First-principles data

r²SCAN gives Cs2PdC2O6 (C2/m, monoclinic) an electron effective mass for density of states calculations of 6.8 m_e, a N_c at room temperature of 4.4e+20 cm⁻³, an energy offset of the second conduction band from the first of 3.96 eV, a m_h* of 4.5 m_e, a DOS effective mass m*_DOS (holes) of 14 m_e and an effective density of states at the valence band edge at room temperature of 1.3e+21 cm⁻³.

r²SCAN predicts that RaAmC2O6F (R-3m, rhombohedral) has an electron effective mass for density of states calculations of 15 m_e, a N_c at room temperature of 1.5e+21 cm⁻³, an energy offset of the next same-spin conduction band of 0.00 eV, an exchange splitting between the conduction band minima of the two spin channels of 2.57 eV, a m_h* of 13 m_e and a DOS effective mass m*_DOS (holes) of 8.4 m_e.

r²SCAN+rVV10 predicts that CsAuSnSe3 (C2/m) has an electron effective mass for density of states calculations of 0.75 m_e, a N_c at room temperature of 1.6e+19 cm⁻³, an energy offset of the second conduction band from the first of 0.04 eV, a m_h* of 0.90 m_e, a DOS effective mass m*_DOS (holes) of 2.4 m_e and an effective density of states at the valence band edge at room temperature of 9.6e+19 cm⁻³.

r²SCAN+rVV10 gives C5H12ClGaO (P21/c, monoclinic) an electron effective mass for density of states calculations of 0.56 m_e, a N_c at room temperature of 1e+19 cm⁻³, an energy offset of the second conduction band from the first of 0.41 eV, a m_h* of 2.0 m_e, a DOS effective mass m*_DOS (holes) of 3.9 m_e and an effective density of states at the valence band edge at room temperature of 1.9e+20 cm⁻³.

r²SCAN predicts that CuNa4TeO6 (C2/c, monoclinic) has an electron effective mass for density of states calculations of 6.9 m_e, a N_c at room temperature of 4.5e+20 cm⁻³, an energy offset of the next same-spin conduction band of 0.02 eV, an exchange splitting between the conduction band minima of the two spin channels of 0.72 eV, a m_h* of 8.9 m_e and a DOS effective mass m*_DOS (holes) of 10 m_e.

r²SCAN+rVV10 predicts that GaCl4 (C2/m) has an electron effective mass for density of states calculations of 11 m_e, a N_c at room temperature of 9.4e+20 cm⁻³, an energy offset of the second conduction band from the first of 0.49 eV, a m_h* of 3.9 m_e, a DOS effective mass m*_DOS (holes) of 4.3 m_e and an effective density of states at the valence band edge at room temperature of 2.2e+20 cm⁻³.

r²SCAN+rVV10 predicts that NpP2S6 (P42/m, tetragonal) has an electron effective mass for density of states calculations of 5.9 m_e, a N_c at room temperature of 3.6e+20 cm⁻³, an energy offset of the next same-spin conduction band of 0.06 eV, a m_h* of 3.1 m_e, a DOS effective mass m*_DOS (holes) of 3.0 m_e and an effective density of states at the valence band edge at room temperature of 1.3e+20 cm⁻³.

r²SCAN+rVV10 gives PuCdNaCl6 (P-31c, trigonal) an electron effective mass for density of states calculations of 25 m_e, a N_c at room temperature of 3.2e+21 cm⁻³, an energy offset of the next same-spin conduction band of 0.00 eV, an exchange splitting between the conduction band minima of the two spin channels of 1.50 eV, a DOS effective mass m*_DOS (holes) of 26 m_e and an effective density of states at the valence band edge at room temperature of 3.3e+21 cm⁻³.